clean β-Si3N4(10-10) surface, etch step SOCl2(g) → Cl (on 1 Si) + SOCl (on 1 N), with the surface's N-Si parted (SOCl2 breaking its S-Cl bond), 1.32 nm² cell | r²SCAN+rVV10 (remark: charges from the smooth valence density) | overall Bader (AIM) charge on the atoms of gas-phase origin with the products adsorbed on the surface -0.49 e
fluorinated monoclinic ZrO2(-111), with 18.0 F per nm², etch step *ZrF4 + HCl(g) → *ZrF4-Cl + H (on 1 O) (HCl splitting its H-Cl bond), at a site with one Zr that starts bonded to O at 1.97, O at 1.99, O at 2.24, F at 2.02, F at 2.07, F at 2.16 and F at 2.36 Å, 1.33 nm² cell | r²SCAN+rVV10 (remark: the saddle may be that of another motion; the surface is metastable, as it has a lower form; charges from the smooth valence density) | net Bader charge on the atoms originating from the gas at the transition state 0.14 e
amorphous SiO2 with 4.1 OH per nm², etch step (*O)3SiF + MeOH(g) → (*O)2SiF(OCH3) + *OH (MeOH breaking the Si-O back bond), at the Si that starts bonded to F at 1.58, O at 1.60, O at 1.61 and O at 1.63 Å, whose 1.63 Å bond breaks, 1.45 nm² cell | r²SCAN+rVV10 (remark: one patch of a glass that a learned potential made; one site of one small amorphous model; the reference surface relaxed to a lower form; the surface is metastable, as it has a lower form; charges from the smooth valence density) | net Bader charge on the atoms originating from the gas at the transition state -0.03 e | overall Bader (AIM) charge on the atoms of gas-phase origin with the products adsorbed on the surface -0.08 e
clean (110) face of SnO2 in the tetragonal rutile structure, etch step Cl2(g) → Cl (on 1 O) + Cl (on 1 Sn) (Cl2 breaking its Cl-Cl bond), 1.29 nm² cell | r²SCAN+rVV10 (remark: sensitive to the slab's thickness; charges from the smooth valence density) | net Bader charge on the atoms originating from the gas at the transition state -0.20 e | overall Bader (AIM) charge on the atoms of gas-phase origin with the products adsorbed on the surface -0.33 e
4H-SiC(0001), with one H on each top Si atom, etch step (*C)3SiH + HCl(g) → (*C)2SiHCl + *CH (HCl breaking the Si-C back bond), 0.98 nm² cell | r²SCAN+rVV10 (remark: on the hexagonally stacked one of this polytype's two terraces; charges from the smooth valence density) | net Bader charge on the atoms originating from the gas at the transition state -0.29 e | overall Bader (AIM) charge on the atoms of gas-phase origin with the products adsorbed on the surface -0.86 e
bare MgO(100), etch step HCl(g) → Cl (on 1 Mg) + H (on 1 O) (HCl splitting its H-Cl bond, starting over Mg and O), 1.41 nm² cell | r²SCAN+rVV10 (remark: charges from the smooth valence density) | overall Bader (AIM) charge on the atoms of gas-phase origin with the products adsorbed on the surface -0.20 e
bare (10-10)-oriented wurtzite ZnO surface, etch step PF3(g) → F (on 2 Zn) + PF2 (on 1 O and 1 Zn) (PF3 breaking its P-F bond), 1.34 nm² cell | r²SCAN+rVV10 (remark: charges from the smooth valence density) | overall Bader (AIM) charge on the atoms of gas-phase origin with the products adsorbed on the surface -0.03 e
clean InP(110), reaction H2O(g) → OH* + H* (dissociative adsorption; OH goes to the In atom and H to the P atom) at two top atoms that surface each other across a trough (bare In and bare P), 1.47 nm² cell | r²SCAN+rVV10 (remark: charges from the smooth valence density) | total Bader charge of the atoms that came from the gas (at the transition state) -0.51 e | total Bader charge of the atoms that came from the gas (with the products adsorbed) -1.05 e
bare a-InGaZnO4, reaction GaMe3 → GaMe2* + Me* (dissociative adsorption), 1.16 nm² cell | r²SCAN+rVV10 (remark: one patch of a glass that a learned potential made; charges from the smooth valence density) | total Bader charge of the atoms that came from the gas (with the products adsorbed) 0.30 e
clean GaN(10-10) surface, etch step CH2F2(g) → CH2F (on 1 N) + F (on 1 Ga) (CH2F2 breaking its C-F bond), 0.99 nm² cell | r²SCAN+rVV10 (remark: charges from the smooth valence density) | net Bader charge on the atoms originating from the gas at the transition state -0.18 e | overall Bader (AIM) charge on the atoms of gas-phase origin with the products adsorbed on the surface -0.42 e
clean AlN(10-10) surface, etch step *AlCl2 + HCl(g) → *AlCl2-Cl + H (on 1 N) (HCl splitting its H-Cl bond; once the site has reacted with 2 HCl), 0.93 nm² cell | r²SCAN+rVV10 (remark: the reference surface relaxed to a lower form; the saddle covers only a later part of the step; the site starts with other ligands than the equation's; charges from the smooth valence density) | net Bader charge on the atoms originating from the gas at the transition state -0.41 e
bare (111) surface of cubic bixbyite In2O3, etch step HF(g) → F (on 2 In) + H (on 1 O) (HF splitting its H-F bond, starting over In and O), 1.78 nm² cell | r²SCAN+rVV10 (remark: charges from the smooth valence density) | overall Bader (AIM) charge on the atoms of gas-phase origin with the products adsorbed on the surface -0.14 e
a-Al2O3 with F at an areal density of 7.2 × 10¹⁴ cm⁻², etch step HBr(g) → Br (on 1 Al) + H (on 1 O) (HBr splitting its H-Br bond, starting over Al and O), 1.11 nm² cell | r²SCAN+rVV10 (remark: one patch of a glass that a learned potential made; the surface is metastable, as it has a lower form; charges from the smooth valence density) | net Bader charge on the atoms originating from the gas at the transition state -0.06 e
bare monoclinic HfO2(-111), reaction AlMe3 → AlMe2* + Me* (dissociative adsorption), 1.31 nm² cell | r²SCAN+rVV10 (remark: charges from the smooth valence density) | total Bader charge of the atoms that came from the gas (at the transition state) 0.26 e | total Bader charge of the atoms that came from the gas (with the products adsorbed) 0.33 e
clean (101) surface of TiO2 (anatase, I4_1/amd), etch step COF2(g) → COF (on 1 O and 1 Ti) + F (on 1 Ti) (COF2 breaking its C-F bond), 1.16 nm² cell | r²SCAN+rVV10 (remark: charges from the smooth valence density) | overall Bader (AIM) charge on the atoms of gas-phase origin with the products adsorbed on the surface -0.08 e